| Compound | Symmetry | Functional | Mean distance from Sn to its 5 nearest neighbours [Å] |
|---|---|---|---|
| SrMgPdSnGe | C222_1 | r2SCAN | 2.776 |
| Y2Mn4SnSi3 | Amm2 | r2SCAN | 2.603 |